Q: What does rev-vdW-DF2 give for SiClCH3 adsorbed on Ru(0001)?
A: The net Bader charge on the adsorbate is 0.23 e, the work function change on adsorption (one adsorbate per 1.02 nm²) is -0.41 eV and the highest harmonic wavenumber of the adsorbate is 3030 cm-1.